DFT results

When the etch step (*O)2SiF(OH) + HCl(g) → (*O)2SiClF + H2O(g) (HCl replacing OH) on a-SiO2 with 4.1 OH/nm² (reactant-state bonds at one Si centre: r(Si–F) = 1.59 Å, r(Si–O) = 1.59/1.61/1.63 Å, cell area = 1.45 nm²) is calculated with ωB97M-V//r2SCAN+rVV10 (remark: r2SCAN+rVV10 missed its lab check on barriers; one patch of a glass that a learned potential made; one site of one small amorphous model; the reference surface relaxed to a lower form; the surface is metastable, as it has a lower form), the activation barrier relative to the adsorbed state is 0.82 eV, the E_TS relative to the separated reactants is 0.51 eV, the E_a,rev (from the adsorbed products) is 0.74 eV and the highest overall barrier between any state and a later state, with the desorption step counted is 0.82 eV.
When the reaction H* + H* → H2(g) (recombinative desorption) at neighbouring atoms of two dimers in one row (Si-H and Si-H) on otherwise clean Si(001)-2×1, calculated in a cell of four dimers (1.18 nm² cell) is calculated with HSE06-D3(BJ)//r2SCAN+rVV10 (remark: r2SCAN+rVV10 missed its lab check on barriers; a bare dimer is flat rather than buckled in some state; a state with two lone dangling bonds may have a lower, spin-polarized form; an unconfirmed saddle), the forward reaction barrier, E_a,fwd is 2.23 eV and the activation energy of the reverse reaction starting from the adsorbed products is 0.14 eV.